Simulation summary

Formula & Case & Functional & Length of the newly formed Hf-O bond in the product [Å] \\
\hline
hydroxylated α-cristobalite SiO$_{2}$(101) with 4.9 single silanols per nm² & reaction B-O-H* + Hf(NMe2)4 → B-O-Hf(NMe2)3* + HNMe2 (next cycle's ligand exchange; following O-H* + BCl3 → O-BCl2* + HCl and then O-BCl2* + H2O → O-BCl(OH)* + HCl and then O-BCl(OH)* + H2O → O-B(OH)2* + HCl; the grafted B is bonded to one O of the surface), 1.63 nm² cell & r²SCAN+rVV10 & 2.01 \\